Formula	Symmetry	Case	Theory	BE relative to E_F [eV]
zinc-blende Sn₀.₅Ge₀.₅	-	3d5/2 core orbital of tin	HSE06	482.58
α-Sn	Fd-3m	Sn 3d5/2 core level	HSE06	482.45